DFT results

Experimentally, ZrS2 (P-3m1) has a formation enthalpy of -577.4 kJ/mol (hexagonal, 298 K). r²SCAN gives 1T-ZrS$_{2}$ a formation energy of -1.8 eV/atom.